Simulation summary

Formula & Symmetry & Case & Theory & Remark & Electronic DOS in a window of about ±0.2 eV centered on the Fermi energy [states/eV per atom] \\
\hline
Au$_{3}$Zr (100) surface & Pmmn & thickness t = 4.8 Å & r2SCAN & doubtful & 0.613 \\